Calculated properties

Crystal & Space group & Case & Functional & Remark & Result \\
\hline
adsorbed BCl₃ on a fluorinated wz-ZnO (10-10) surface carrying 11.9 F atoms per nm² & - & coverage 0.75 per nm², intact & ωB97M-V//r2SCAN+rVV10 & not checked against measurements; the surface is metastable, as it has a lower form; at best metastable, as a reacted form is lower in r2SCAN+rVV10; a bond of the surface opens & adsorption energy (negative if bound) -1.05 eV \\
monoclinic ZrO₂ & P2₁/c & Ge dopant on a Zr site, charge +1, spin 1/2, about C1 symmetry, nucleus: Zr with 7 O at 2.02 to 2.29 Å, 2.14 Å from the atom with the most spin & PBEsol on HSE06 geometries & - & CQ(⁹¹Zr) -24.2 MHz; Voronoi spin population of the atom -0.011 electrons \\